Calculated properties

r2SCAN with HSE06 band edges gives a Se dopant on a N site (Se(N)) in alpha-trisilicon tetranitride [P31c] (on the 6c site with 3 Si neighbours at a mean 1.73 Å) (remark: this method missed its lab check) an upper limit of the stable charge-state range of 1 e and a lowest charge state that is stable of -3 e.